Simulation summary

Within PET-OMat-S (machine-learned potential), Ta2Nb4As3Bi3 (space group Cm) (biaxial ε∥ = +1.5%, (100) plane) is found to have a volume per atom of 21 A^3/atom.

Within r2SCAN meta-GGA, In7NP6 (space group R3m) is found to have an a of 4.091 Å, a c lattice constant of 70.18 Å, a crystal density of 4.915 g/cm3 and a nearest-neighbor distance averaged over all atoms of 2.469 Å.